crystal & space group & system & method & remark & result \\
\hline
ZnBi2F12 & P-1 & - & BEEF-vdW & - & electron effective mass 0.80 mₑ \\
kagome-staircase Ni$_3$V$_2$O$_8$ & - & Pd replacing Ni (site 1 of 2), 1/6 substitution & DFT (PBEsol) & - & total magnetic moment per cell 10 μ_B; maximum atom-resolved spin moment 1.489 μ_B \\
Ta5W2 & R-3m & (0001) surface, 6.5 Å film & DFT (PBEsol) & - & work function 3.75 eV \\
copper mercury tin telluride Cu2HgSnTe4 & I-42m & substitutional cobalt impurity at the mercury site (CoHg), 1 in 4 & r2SCAN meta-GGA & doubtful: the moment doesn't fit the electron count, so bands are partly filled on this k-mesh & computed gap between the highest occupied and lowest unoccupied levels 0.000 eV \\